Calculated properties

When the aqueous cleavage of the Ge-H bond of GeH3-H by OH⁻ (3 further explicit waters, etchant at 1 mol/L, associative path) is calculated with DLPNO-CCSD(T)/CBS//B3LYP-D4 plus ωB97M-V/SMD solvation (remark: this method missed its lab check; rough, as its top isn't a saddle; ωB97M-V's barriers for Ge and SiGe are far above those from measured etch rates), the Gibbs energy barrier at 25 °C (largest rise from the reactants or any minimum reached first) is 128.8 kJ/mol and the log10 of the Eyring rate per bond in s⁻¹ (25 °C, 1 mol/L of etchant) is -9.8.